Computed values

At the r²SCAN level, the manganese zinc gallium nitride Mn$_4$ZnGaN$_2$ (space group P$\bar{6}$m2, No. 187) shows a formation energy of -0.31 eV per atom.
According to HSE06, Nb$_2$MnIr$_2$NiAl$_2$ (space group P$\bar{4}$m2, No. 115) has a formation energy of -0.53 eV per atom.